DFT results

| formula | symmetry | system | functional | remark | result | measured |
|---|---|---|---|---|---|---|
| double perovskite Ba₂NiOsO₆(111) | - | terminated by a half layer of Ni over BaO₃ | r2SCAN meta-GGA | - | γ_surf 0.93 J m⁻² | - |
| M-LiTa₃O₈ | - | Mn_Li | r2SCAN with HSE06 band edges | further charges may be stable | ZPL (e⁻ capture at q = +2) 2.56 eV; E_rel (e⁻ capture at q = +2) 1.13 eV; mean phonon energy ħω for electron capture at q = +2 70 meV; lower limit on the Huang–Rhys factor for electron capture by a center of charge +2 16.3; classical barrier for electron capture by multiphonon emission at a center of charge +2 0.45 eV; PL band maximum ħω_max for radiative capture of a CBM electron in charge state +2 1.43 eV | - |
| triclinic C₂₀H₁₀BF₂N₃S₄ | P-1 | V_H, site 2i at 0.34 0.01 0.49, in equilibrium with the phases into which the crystal would decompose | r2SCAN+rVV10 with HSE06 band edges | - | formation energy in the 0 charge state with the Fermi level at the valence band maximum 2.26 eV; formation energy in the -1 charge state with the Fermi level at the valence band maximum 3.93 eV | - |
| CdS | P63mc | (11-20) surface, ending in CdS over CdS, from the bulk band edges | r2SCAN+rVV10 | - | ionisation energy 6.33 eV | CdS (phase not stated): ionisation energy 7.26 eV (photothreshold) |
| triclinic K₂Zn(H₂P₂O₇)₂·2H₂O | P-1 | Kᵢ | r2SCAN with HSE06 band edges | - | unpaired-electron count n_unp at a net charge of +1 0.00; unpaired-electron count n_unp at a net charge of 0 1 | - |
| monoclinic ZrO2 | P21/c | La on Zr's site next to Sr on Zr's site | HSE06 hybrid DFT | the host may rearrange around La_Zr–Sr_Zr(0); the host may rearrange around Sr_Zr(0) | binding energy of the complex for neutral pair from neutral constituents (energy released on pairing) 0.80 eV | - |
| trigonal TiSeS | P3m1 | - | r2SCAN+rVV10 | - | exfoliation energy 21.2 meV/Å²; E_exf 74 meV per atom; monolayer DOS at E_F 0.13 per eV per atom; band overlap energy of an isolated layer 0.06 eV; vacuum level shift ΔE_vac across the layer 0.02 eV | - |
| SnS₁₋ₓTeₓ (x = 0.375) | Pnma | random solid solution | HSE06 hybrid DFT | - | E_c(k ≈ (0, 0, 0.09)) − E_VBM 1.22 eV; E_c(k ≈ (0, 0.49, 0.12)) − E_VBM 1.37 eV; E_c(k ≈ (0, 0.3, 0.24)) − E_VBM 1.42 eV; E_c(k ≈ (0, 0.36, 0.13)) − E_VBM 1.61 eV | - |